{"formula": "amorphous Al0.6Be0.4O1.3 on GaN", "xc": "r²SCAN with hybrid band edges", "remark": "a learned potential made the glass", "valence band offset (VBO, barrier for holes) [eV]": 1.81}